First-principles data

With DFT-r2SCAN, we obtain for Hf<sub>2</sub>TiVO<sub>8</sub> [Pmm2, no. 25] (at 3 GPa) a mean density of states in a window of roughly ±0.4 eV centred on E<sub>F</sub> of 0.133 states/eV per atom, a spin polarisation of the electronic states near the Fermi level of 98.59 % and a maximum local spin moment of 1.021 μ_B.
With DFT (LDA), we obtain for Hf<sub>3</sub>TiO<sub>2</sub> [C2/m, no. 12] (on the lattice of Hf3ZrO2) a mean density of states in a window of roughly ±0.4 eV centred on E<sub>F</sub> of 0.478 states/eV per atom.